First-principles data

At the PBEsol level, the (112̄0) surface plane of ZnSiPAs in R3m, #160 (film thickness 5.8 Å) shows an E_vac − E_VBM of 5.0 eV.
At the r²SCAN+D3(BJ)-ATM level, the (010) surface of YScInN3 in Imm2 (4.7 Å film) shows an E_vac − E_VBM of 3.9 eV.
At the HSE06@PBE level, the (010) surface of GaAl2P3 in Imm2 (5.8 Å film) shows an E_vac − E_VBM of 6.0 eV.
According to PBE0@PBE, the (110) surface plane of rock-salt MgTe (film thickness 12.5 Å) has an E_vac − E_VBM of 5.6 eV.
At the PBE+D3 level, the (100) surface of alpha-PbO2-type GeO2 in Pbcn (6.6 Å film) shows an E_vac − E_VBM of 8.4 eV.
According to HSEsol, the (112̄0) surface plane of GaAlN₂ in R3m, #160 (film thickness 4.7 Å) has an E_vac − E_VBM of 6.1 eV.
At the HSEsol level, the (11-20) surface of RbSbF6 in R-3 (3.9 Å film) shows an E_vac − E_VBM of 11.3 eV.
At the vdW-DF-C09 level, the (0001) surface of InGaO3 in R-3 (4.7 Å film) shows an E_vac − E_VBM of 5.4 eV.